First-principles data

| compound | space group | theory | in-plane strain for the best match to the InP(001) substrate without symmetry breaking [%] | minimum matching area on InP(001) within 2% lattice mismatch [Å²] | ε_misfit for the best simple lattice match to InP(001) without symmetry breaking [%] | misfit strain for the best simple lattice match to InP(001) [%] |
|---|---|---|---|---|---|---|
| Na3Zn2Al3S8 | P-4 | r2SCAN meta-GGA | 0.4 | 35 | 0.4 | 0.4 |
| MnFeB2 | I41md | r2SCAN meta-GGA | 0.5 | 17 | 0.5 | 0.5 |
| Na4Mg3CdZn4Al4S16 | I-4 | r2SCAN meta-GGA | 0.6 | 70 | 0.6 | 0.6 |